Compound; Space group; Case; Functional; Remark; Relaxed ΔW_sep per Ti atom (bulk-to-surface E_seg, negative if embrittling) [eV]; Relative change in relaxed work of separation with respect to the pure crystal [%]
Al; Fm3̄m; decohesion at a (111) layer of titanium atoms substituting for aluminum, 3.63 Ti per nm² or 1 per 4 primitive cells of the plane, neutral cell, cut between atomic planes 2.30 Å apart; r2SCAN; this method missed its lab check; 0.31; 9.7